{"compound": "NiGa3", "space_group": "P42/mnm", "method": "SCAN+rVV10", "average DOS within approximately ±0.4 eV of the Fermi level [states/eV per atom]": 0.406}
{"compound": "Y3Cu2", "space_group": "Cmmm", "system": "(100) surface, 8.9 Å film", "method": "r2SCAN", "work function [eV]": 3.16}
{"compound": "(11-20) CoNiCu2 surface", "space_group": "P3m1, no. 156", "system": "6.2-Å-thick slab", "method": "HSE06", "computed E_gap [eV]": 0.00}
{"compound": "(100) Bi2Se3 surface", "space_group": "P2_1/m, no. 11", "system": "21.7-Å-thick slab", "method": "WC", "VBM depth below vacuum [eV]": 5.60}
{"compound": "TiVO4", "space_group": "I-4m2, no. 119", "method": "AM05", "net spin moment [μB/atom]": 0.16}
{"compound": "Hf2Zr2Zn2In5", "space_group": "Pm, no. 6", "method": "PBEsol", "bulk modulus K [GPa]": 102}
{"compound": "Ba3Ag8Ga3", "space_group": "P-1, no. 2", "system": "point defect v_Ba (q = 0) (18-fold site), 28-atom supercell", "method": "r2SCAN", "average DOS within approximately ±0.4 eV of the Fermi level [states/eV per atom]": 0.428}
{"compound": "HfZr2TaS8", "space_group": "C2/m, no. 12", "system": "point defect P_S (site 3 of 4), 1 of 16 replaced", "method": "SG4", "average DOS within approximately ±0.4 eV of the Fermi level [states/eV per atom]": 0.333}
{"compound": "SnGe", "space_group": "Cm, no. 8", "system": "point defect As_Ge (next to 2 Ge and 2 Sn), 1 of 18 replaced", "method": "r2SCAN", "ΔE_sub [eV]": 0.18}
{"compound": "HfIrRhSn", "space_group": "I-4m2", "method": "HSE06", "remark": "doubtful: the average over energy may be far from the value at the Fermi level itself, and can even change the other way", "average DOS within approximately ±0.4 eV of the Fermi level [states/eV per atom]": 0.162}
{"compound": "(100) HfRuPtSi2 surface", "space_group": "I-4m2, no. 119", "system": "3.9-Å-thick slab", "method": "r2SCAN", "average nearest-neighbor distance [angstrom]": 2.351, "slab thickness between the outermost nuclei [angstrom]": 3.346, "minimum interatomic distance [angstrom]": 2.305}
{"compound": "FrMnBr3", "space_group": "P6_3/mmc, no. 194", "system": "point defect v_Br (q = 0), 30-site supercell, all Δμ = 0 relative to the elemental phases", "method": "PBEsol", "remark": "not the ground state", "E_form [eV]": 2.61}
{"compound": "tetragonal scheelite BiVO4", "space_group": "I41/a", "system": "Zn substituting for Bi, 25% Zn", "method": "r2SCAN", "remark": "doubtful: the cells may differ in a second way, such as a distortion that only some of them made, so their differences needn't come from the stated change", "average distance from the impurity site to the 8 nearest atoms [angstrom]": 2.385}
{"compound": "(10-10) Zr3RhGa5 surface", "space_group": "P-62m, no. 189", "system": "5.7-Å-thick slab", "method": "HSE06", "average DOS within approximately ±0.2 eV of the Fermi level [states/eV per atom]": 0.517}
{"compound": "Gd2ZrO5", "space_group": "Cmcm, no. 63", "method": "r²SCAN+SOC", "average electron effective mass [m₀]": 0.60}
{"compound": "LaZnSbS", "space_group": "R-3m, no. 166", "system": "point defect P_Sb, 1 of 8 replaced", "method": "r2SCAN", "unit-cell edge length a [angstrom]": 4.578, "c lattice constant [angstrom]": 35.07, "average distance from the impurity site to the 4 nearest atoms [angstrom]": 2.535, "ΔV_atom/V_atom [%]": -1.780}
{"compound": "(11-20) YRh2PdGa4 surface", "space_group": "R-3m, no. 166", "system": "8.4-Å-thick slab", "method": "PBEsol", "average DOS within approximately ±0.2 eV of the Fermi level [states/eV per atom]": 0.509}
{"compound": "InGaAl2Sb4", "space_group": "P-42m, no. 111", "system": "point defect Sb_i (q = 0), 32-atom supercell", "method": "HISS", "average DOS within approximately ±0.4 eV of the Fermi level [states/eV per atom]": 0.337}
{"compound": "CaTiIrGa", "space_group": "F-43m, no. 216", "method": "DD-PBE0", "computed E_gap [eV]": 0.92}
{"compound": "(010) Ga3NPAs surface", "space_group": "Imm2, no. 44", "system": "3.7-Å-thick slab", "method": "r2SCAN", "VBM depth below vacuum [eV]": 4.91}
{"compound": "2H-NbSe2", "method": "HSE06+D3(BJ)", "average DOS within approximately ±0.4 eV of the Fermi level [states/eV per atom]": 0.599}
{"compound": "Sr2CaTaO6", "space_group": "C2/m", "method": "r2SCAN", "average DOS within approximately ±0.4 eV of the Fermi level [states/eV per atom]": 0.957}
{"compound": "(001) YNi4P2 surface", "space_group": "P4_2/mnm, no. 136", "system": "5.3-Å-thick slab", "method": "r2SCAN", "specific surface energy [J/m2]": 1.88}
{"compound": "Ca2AgGaSe4", "space_group": "I-42m", "method": "PBEsol", "formation energy [eV per atom]": -1.03}
{"compound": "Pb8Sn2Se6TeS3", "space_group": "Pm", "method": "PET-OMAD-S (machine-learned potential)", "bulk modulus K [GPa]": 48}
{"compound": "W3MoGeSi7", "space_group": "Imm2", "system": "neutral W-on-Si antisite (site 1 of 5), 36-atom cell, from the pure elements", "method": "r²SCAN+SOC", "remark": "doubtful: it includes the strain energy of another functional's geometry", "E_form [eV]": 3.94}
{"compound": "Ta2Co", "space_group": "I4/mcm", "system": "Fe substituting for Co, 1 in 8", "method": "HSE06", "ΔE_sub [eV]": 1.13}
{"compound": "(001) Pd6Al5 surface", "space_group": "Immm, no. 71", "system": "12.9-Å-thick slab", "method": "r2SCAN", "computed E_gap [eV]": 0.00}
{"compound": "InSn", "space_group": "Pmmn, no. 59", "system": "point defect Zn_In, 6.25% Zn doping", "method": "PBEsol", "average DOS within approximately ±0.4 eV of the Fermi level [states/eV per atom]": 0.470}
{"compound": "Sc4SbP2S", "space_group": "Cmmm, no. 65", "method": "LDA", "computed E_gap [eV]": 0.00}
{"compound": "Ga2B3P5", "space_group": "Cm, no. 8", "method": "MN15-L", "median of the optical transition energies [eV]": 5.762}
{"compound": "Ti2TaMn3", "space_group": "P4/mmm, no. 123", "method": "PBEsol+DMFT", "maximum long-time d-shell magnetic moment in the paramagnetic phase [Bohr magnetons]": 0.487, "largest instantaneous d-shell magnetic moment [Bohr magnetons]": 1.987, "mass enhancement m*/m": 1.377}